DFT results

- orthorhombic CuMgGeO$_4$ (Imma): r2SCAN+U energy of formation -1.9 eV/atom
- orthorhombic SrNiPdGa$_5$ (Imm2): r²SCAN energy of formation -0.5 eV/atom
- CuZnF4 (Cmmm): r²SCAN energy of formation -2.2 eV/atom
- triclinic Li$_2$CeSnBr$_8$ (P$\bar{1}$): r2SCAN+rVV10 energy of formation -1.5 eV/atom
- zinc pertechnetate (ZnTc2O8) (P-3m1): r2SCAN+rVV10 energy of formation -1.5 eV/atom
- TiNb5Ru10B4 (P4/m): r²SCAN energy of formation -0.6 eV/atom
- orthorhombic Y$_6$Pd$_5$Sn (Cmmm): r²SCAN energy of formation -0.8 eV/atom
- Ag7BiF12 (R-3): r²SCAN energy of formation -1.4 eV/atom
- tetragonal TaNiIrAl (I$\bar{4}$m2): r²SCAN energy of formation -0.7 eV/atom
- orthorhombic Li$_2$AgCuBr$_4$ (Pmn2$_1$): r2SCAN+rVV10 energy of formation -1.0 eV/atom
- rhombohedral BaPtAgIn (R3m): r²SCAN energy of formation -0.6 eV/atom
- Mg2Ni5ZnB2 (P4/mbm): r²SCAN energy of formation -0.3 eV/atom
- monoclinic Ni$_4$AlSi$_2$ (P2$_1$/m): r²SCAN energy of formation -0.5 eV/atom
- monoclinic Bi$_3$CuO$_6$ (P2$_1$): r2SCAN+U energy of formation -1.1 eV/atom
- hexagonal Sc$_2$Co$_{12}$B$_7$ (P$\bar{6}$): r²SCAN energy of formation -0.3 eV/atom
- triclinic C$_{26}$H$_{34}$Br$_4$Ru$_2$ (P$\bar{1}$): r2SCAN+rVV10 energy of formation -0.1 eV/atom